Computed values

When a substitutional Pd impurity at the In site in hexagonal GaInO₃ (1 in 8) is calculated with DFT (r2SCAN), the total spin moment ms of the cell is 1 μB and the maximum local spin moment is 0.613 μB. When the neutral P vacancy (site 3 of 4) in orthorhombic Al₄P₃As (Amm2) (32-atom cell) is calculated with DFT (r2SCAN) (remark: doubtful: the k-mesh, or the interpolation on it, may be too coarse), the total spin moment ms of the cell is 0.999 μB and the maximum local spin moment is 0.070 μB. We ran hybrid DFT (HSE06) on neutral antisite Sc on the Co sublattice in tetragonal Zn₂CoSc₃ (P4/mmm) (24-atom cell) (remark: doubtful) and found that its total spin moment ms of the cell is 0.499 μB. We ran DFT (r2SCAN) on the neutral O vacancy (site 3 of 4) in monoclinic Cu₂MgP₂O₈ (C2) (52-atom cell) and found that its total spin moment ms of the cell is 6 μB and its maximum local spin moment is 0.696 μB. We ran DFT (PBEsol) on a neutral F vacancy (site 1 of 3) in Na3FeF6 (P21/c) (40-atom cell) and found that its total spin moment ms of the cell is 19 μB and its maximum local spin moment is 3.963 μB. When a neutral O interstitial in CdFe2O4 (I41/amd) (28-atom cell) is calculated with WC, the total spin moment ms of the cell is 0.035 μB and the maximum local spin moment is 3.744 μB. When the neutral Ga vacancy (site 4 of 5) in rhombohedral Al₂Ga₅As₆Sb (R3m) (42-atom cell) is calculated with DFT (PBEsol) (remark: doubtful: it relaxed to a cell whose proportions differ from the given one's by over 8%), the total spin moment ms of the cell is 0.219 μB and the maximum local spin moment is 0.021 μB. When a substitutional Sr impurity at the K site (site 1 of 2) in rhombohedral TlScK₂Cl₆ (R3) (1 in 8) is calculated with DFT (PBEsol), the total spin moment ms of the cell is 1 μB and the maximum local spin moment is 0.187 μB.